| formula | space group | observed | method | result |
|---|---|---|---|---|
| Ba3Si2As4 | C2/c, #15 | - | Boltzmann equation in r²SCAN | fractional contribution of intermode tunnelling to κph at T = 300 K from the phonon Boltzmann equation in r2SCAN 12.51 %; lattice thermal conductivity anisotropy ratio κ_max/κ_min at 300 K (BTE, r2SCAN) 1.46; minimum principal component of κph(300 K) from the BTE at the r²SCAN level 0.97 W/m·K; average relative linewidth ⟨Γ/ω⟩ at 300 K from the r2SCAN phonon Boltzmann equation 2.09 %; mean phonon thermal conductivity at 300 K calculated with the r2SCAN functional 1.1 W/m·K |
| ordered Mg0.75Hg0.25O | Pmn2_1, #31 | - | Boltzmann equation in r²SCAN | fractional contribution of intermode tunnelling to κph at T = 300 K from the phonon Boltzmann equation in r2SCAN 3.04 %; lattice thermal conductivity anisotropy ratio κ_max/κ_min at 300 K (BTE, r2SCAN) 1.58; minimum principal component of κph(300 K) from the BTE at the r²SCAN level 8.30 W/m·K; average relative linewidth ⟨Γ/ω⟩ at 300 K from the r2SCAN phonon Boltzmann equation 1.16 %; average κL at 300 K (BTE, r2SCAN) 10.70 W/m·K |
| sodium orthoplumbate (Na4PbO4) | P-1, #2 | - | Boltzmann equation in r²SCAN | fractional contribution of intermode tunnelling to κph at T = 300 K from the phonon Boltzmann equation in r2SCAN 16.01 %; lattice thermal conductivity anisotropy ratio κ_max/κ_min at 300 K (BTE, r2SCAN) 1.27; lowest directional κL at 300 K (r2SCAN) 2.19 W/m·K; average relative linewidth ⟨Γ/ω⟩ at 300 K from the r2SCAN phonon Boltzmann equation 3.54 %; average κL at 300 K (BTE, r2SCAN) 2.43 W/m·K |
| La2MgPdO6 | P2_1/c, #14 | - | Boltzmann equation in r²SCAN | fractional contribution of intermode tunnelling to κph at T = 300 K from the phonon Boltzmann equation in r2SCAN 8.16 %; lattice thermal conductivity anisotropy ratio κ_max/κ_min at 300 K (BTE, r2SCAN) 1.23; minimum principal component of κph(300 K) from the BTE at the r²SCAN level 4.14 W/m·K; r2SCAN average phonon linewidth-to-frequency ratio at 300 K 2.2 %; average κL at 300 K (BTE, r2SCAN) 4.66 W/m·K |
| LiNbO3-type zinc metastannate | - | - | Boltzmann equation in r²SCAN | fractional contribution of intermode tunnelling to κph at T = 300 K from the phonon Boltzmann equation in r2SCAN 5.09 %; lattice thermal conductivity anisotropy ratio κ_max/κ_min at 300 K (BTE, r2SCAN) 1.14; minimum principal component of κph(300 K) from the BTE at the r²SCAN level 7.70 W/m·K; average relative linewidth ⟨Γ/ω⟩ at 300 K from the r2SCAN phonon Boltzmann equation 2.31 %; mean phonon thermal conductivity at 300 K calculated with the r2SCAN functional 8.06 W/m·K |
| Cu2BeGeS4 | I-42m, #121 | - | Boltzmann equation in r²SCAN | fractional contribution of intermode tunnelling to κph at T = 300 K from the phonon Boltzmann equation in r2SCAN 2.00 %; lattice thermal conductivity anisotropy ratio κ_max/κ_min at 300 K (BTE, r2SCAN) 1.10; minimum principal component of κph(300 K) from the BTE at the r²SCAN level 8.62 W/m·K; average relative linewidth ⟨Γ/ω⟩ at 300 K from the r2SCAN phonon Boltzmann equation 2.10 %; mean phonon thermal conductivity at 300 K calculated with the r2SCAN functional 9.2 W/m·K |
| gallium(III) telluride (Ga2Te3) | Cc, #9 | Ga2Te3 (α, F-43m): thermal conductivity = 0.47 W/(m K) (300 K) | Boltzmann equation in r²SCAN | fractional contribution of intermode tunnelling to κph at T = 300 K from the phonon Boltzmann equation in r2SCAN 1.81 %; r2SCAN anisotropy ratio (max/min) of the lattice thermal conductivity κL at 300 K 1.43; lowest directional κL at 300 K (r2SCAN) 2.67 W/m·K; r2SCAN average phonon linewidth-to-frequency ratio at 300 K 1.1 %; average κL at 300 K (BTE, r2SCAN) 3.26 W/m·K |
| Mg2GaPN4 | Pmn2_1, #31 | - | Boltzmann equation in r²SCAN | fractional contribution of intermode tunnelling to κph at T = 300 K from the phonon Boltzmann equation in r2SCAN 0.49 %; lattice thermal conductivity anisotropy ratio κ_max/κ_min at 300 K (BTE, r2SCAN) 1.53; minimum principal component of κph(300 K) from the BTE at the r²SCAN level 33.08 W/m·K; average relative linewidth ⟨Γ/ω⟩ at 300 K from the r2SCAN phonon Boltzmann equation 0.56 %; average κL at 300 K (BTE, r2SCAN) 43.44 W/m·K; r²SCAN κl,avg at T = 300 K and grain size d = 20 nm 7.4 W/m·K |
| KY(SeO3)2 | Pnma | - | Boltzmann equation in r²SCAN | fractional contribution of intermode tunnelling to κph at T = 300 K from the phonon Boltzmann equation in r2SCAN 38.35 %; lattice thermal conductivity anisotropy ratio κ_max/κ_min at 300 K (BTE, r2SCAN) 2.21; lowest directional κL at 300 K (r2SCAN) 0.75 W/m·K; average relative linewidth ⟨Γ/ω⟩ at 300 K from the r2SCAN phonon Boltzmann equation 5.45 %; average κL at 300 K (BTE, r2SCAN) 1.09 W/m·K |
| chalcopyrite lithium aluminum telluride | - | - | Boltzmann equation in r²SCAN | fractional contribution of intermode tunnelling to κph at T = 300 K from the phonon Boltzmann equation in r2SCAN 1.31 %; lattice thermal conductivity anisotropy ratio κ_max/κ_min at 300 K (BTE, r2SCAN) 1.34; minimum principal component of κph(300 K) from the BTE at the r²SCAN level 6.41 W/m·K; average relative linewidth ⟨Γ/ω⟩ at 300 K from the r2SCAN phonon Boltzmann equation 1.13 %; average κL at 300 K (BTE, r2SCAN) 7.14 W/m·K |
| ordered Mg0.25Cd0.75Se | P-43m, #215 | - | Boltzmann equation in r²SCAN | fractional contribution of intermode tunnelling to κph at T = 300 K from the phonon Boltzmann equation in r2SCAN 2.00 %; lattice thermal conductivity anisotropy ratio κ_max/κ_min at 300 K (BTE, r2SCAN) 1.00; minimum principal component of κph(300 K) from the BTE at the r²SCAN level 5.31 W/m·K; average relative linewidth ⟨Γ/ω⟩ at 300 K from the r2SCAN phonon Boltzmann equation 1.70 %; mean phonon thermal conductivity at 300 K calculated with the r2SCAN functional 5.3 W/m·K |
| tin selenohypodiphosphate (Sn2P2Se6) | Pc, #7 | - | Boltzmann equation in r²SCAN+rVV10 | fractional contribution of intermode tunnelling to κph at T = 300 K from the phonon Boltzmann equation in r2SCAN 23.17 %; lattice thermal conductivity anisotropy ratio κ_max/κ_min at 300 K (BTE, r2SCAN) 1.27; minimum principal component of κph(300 K) from the BTE at the r²SCAN level 0.52 W/m·K; average relative linewidth ⟨Γ/ω⟩ at 300 K from the r2SCAN phonon Boltzmann equation 4.31 %; average κL at 300 K (BTE, r2SCAN) 0.60 W/m·K |
| BiZrO4 | P-1, #2 | - | Boltzmann equation in r²SCAN | fractional contribution of intermode tunnelling to κph at T = 300 K from the phonon Boltzmann equation in r2SCAN 23.44 %; lattice thermal conductivity anisotropy ratio κ_max/κ_min at 300 K (BTE, r2SCAN) 1.18; minimum principal component of κph(300 K) from the BTE at the r²SCAN level 2.14 W/m·K; average relative linewidth ⟨Γ/ω⟩ at 300 K from the r2SCAN phonon Boltzmann equation 3.16 %; average κL at 300 K (BTE, r2SCAN) 2.35 W/m·K; r²SCAN κl,avg at T = 300 K and grain size d = 20 nm 1.5 W/m·K |
| Ca5Sb2Te2 | Cmce, #64 | - | Boltzmann equation in r²SCAN | fractional contribution of intermode tunnelling to κph at T = 300 K from the phonon Boltzmann equation in r2SCAN 21.00 %; lattice thermal conductivity anisotropy ratio κ_max/κ_min at 300 K (BTE, r2SCAN) 1.20; minimum principal component of κph(300 K) from the BTE at the r²SCAN level 0.83 W/m·K; average relative linewidth ⟨Γ/ω⟩ at 300 K from the r2SCAN phonon Boltzmann equation 3.40 %; average κL at 300 K (BTE, r2SCAN) 0.94 W/m·K; r²SCAN κl,avg at T = 300 K and grain size d = 20 nm 0.61 W/m·K |
| CsBe4P3 | P4/mmm | - | Boltzmann equation in r²SCAN+rVV10 | fractional contribution of intermode tunnelling to κph at T = 300 K from the phonon Boltzmann equation in r2SCAN 2.07 %; lattice thermal conductivity anisotropy ratio κ_max/κ_min at 300 K (BTE, r2SCAN) 3.83; minimum principal component of κph(300 K) from the BTE at the r²SCAN level 3.67 W/m·K; average relative linewidth ⟨Γ/ω⟩ at 300 K from the r2SCAN phonon Boltzmann equation 1.38 %; average κL at 300 K (BTE, r2SCAN) 10.60 W/m·K |
| In2GeTe | I-42d, #122 | - | Boltzmann equation in r²SCAN | fractional contribution of intermode tunnelling to κph at T = 300 K from the phonon Boltzmann equation in r2SCAN 1.76 %; lattice thermal conductivity anisotropy ratio κ_max/κ_min at 300 K (BTE, r2SCAN) 1.11; minimum principal component of κph(300 K) from the BTE at the r²SCAN level 5.16 W/m·K; average relative linewidth ⟨Γ/ω⟩ at 300 K from the r2SCAN phonon Boltzmann equation 0.98 %; average κL at 300 K (BTE, r2SCAN) 5.53 W/m·K; r²SCAN κl,avg at T = 300 K and grain size d = 20 nm 1.51 W/m·K |
| Ag2MgSnS4 | P-42m, #111 | - | Boltzmann equation in r²SCAN | fractional contribution of intermode tunnelling to κph at T = 300 K from the phonon Boltzmann equation in r2SCAN 12.54 %; lattice thermal conductivity anisotropy ratio κ_max/κ_min at 300 K (BTE, r2SCAN) 1.58; minimum principal component of κph(300 K) from the BTE at the r²SCAN level 0.80 W/m·K; average relative linewidth ⟨Γ/ω⟩ at 300 K from the r2SCAN phonon Boltzmann equation 5.67 %; average κL at 300 K (BTE, r2SCAN) 1.11 W/m·K |
| ordered Cd0.25Zn0.75O | P-43m, #215 | - | Boltzmann equation in r²SCAN+rVV10 | fractional contribution of intermode tunnelling to κph at T = 300 K from the phonon Boltzmann equation in r2SCAN 1.77 %; lattice thermal conductivity anisotropy ratio κ_max/κ_min at 300 K (BTE, r2SCAN) 1.00; minimum principal component of κph(300 K) from the BTE at the r²SCAN level 15.84 W/m·K; average relative linewidth ⟨Γ/ω⟩ at 300 K from the r2SCAN phonon Boltzmann equation 0.94 %; average κL at 300 K (BTE, r2SCAN) 15.84 W/m·K |
| LiMgBN2 | I-4m2, #119 | - | Boltzmann equation in r²SCAN | fractional contribution of intermode tunnelling to κph at T = 300 K from the phonon Boltzmann equation in r2SCAN 1.00 %; lattice thermal conductivity anisotropy ratio κ_max/κ_min at 300 K (BTE, r2SCAN) 1.31; minimum principal component of κph(300 K) from the BTE at the r²SCAN level 28.22 W/m·K; average relative linewidth ⟨Γ/ω⟩ at 300 K from the r2SCAN phonon Boltzmann equation 1.00 %; mean phonon thermal conductivity at 300 K calculated with the r2SCAN functional 33.97 W/m·K |
| beta-Ga2O3 | C2/m | thermal conductivity = 0.2 W/(cm K) (β) | Boltzmann equation in r²SCAN | fractional contribution of intermode tunnelling to κph at T = 300 K from the phonon Boltzmann equation in r2SCAN 1.76 %; lattice thermal conductivity anisotropy ratio κ_max/κ_min at 300 K (BTE, r2SCAN) 1.65; lowest directional κL at 300 K (r2SCAN) 13.49 W/m·K; average relative linewidth ⟨Γ/ω⟩ at 300 K from the r2SCAN phonon Boltzmann equation 1.33 %; average κL at 300 K (BTE, r2SCAN) 17.52 W/m·K |
| ordered Mg0.75Cd0.25Te | P-43m, #215 | - | Boltzmann equation in r²SCAN+rVV10 | fractional contribution of intermode tunnelling to κph at T = 300 K from the phonon Boltzmann equation in r2SCAN 1.46 %; lattice thermal conductivity anisotropy ratio κ_max/κ_min at 300 K (BTE, r2SCAN) 1.00; minimum principal component of κph(300 K) from the BTE at the r²SCAN level 6.62 W/m·K; average relative linewidth ⟨Γ/ω⟩ at 300 K from the r2SCAN phonon Boltzmann equation 1.07 %; average κL at 300 K (BTE, r2SCAN) 6.62 W/m·K |
| barium magnesium fluoride (BaMgF4) | Cmc2_1, #36 | - | Boltzmann equation in r²SCAN | fractional contribution of intermode tunnelling to κph at T = 300 K from the phonon Boltzmann equation in r2SCAN 26.00 %; lattice thermal conductivity anisotropy ratio κ_max/κ_min at 300 K (BTE, r2SCAN) 1.58; minimum principal component of κph(300 K) from the BTE at the r²SCAN level 1.26 W/m·K; average relative linewidth ⟨Γ/ω⟩ at 300 K from the r2SCAN phonon Boltzmann equation 6.00 %; mean phonon thermal conductivity at 300 K calculated with the r2SCAN functional 1.7 W/m·K |
| In2TeSe2 | I41md | - | Boltzmann equation in r²SCAN+rVV10 | fractional contribution of intermode tunnelling to κph at T = 300 K from the phonon Boltzmann equation in r2SCAN 5.55 %; lattice thermal conductivity anisotropy ratio κ_max/κ_min at 300 K (BTE, r2SCAN) 1.03; minimum principal component of κph(300 K) from the BTE at the r²SCAN level 1.20 W/m·K; average relative linewidth ⟨Γ/ω⟩ at 300 K from the r2SCAN phonon Boltzmann equation 1.96 %; average κL at 300 K (BTE, r2SCAN) 1.22 W/m·K |
| K2SnSe3 | P-1, #2 | - | Boltzmann equation in r²SCAN+rVV10 | fractional contribution of intermode tunnelling to κph at T = 300 K from the phonon Boltzmann equation in r2SCAN 19.59 %; lattice thermal conductivity anisotropy ratio κ_max/κ_min at 300 K (BTE, r2SCAN) 1.71; minimum principal component of κph(300 K) from the BTE at the r²SCAN level 0.47 W/m·K; average relative linewidth ⟨Γ/ω⟩ at 300 K from the r2SCAN phonon Boltzmann equation 4.99 %; average κL at 300 K (BTE, r2SCAN) 0.62 W/m·K |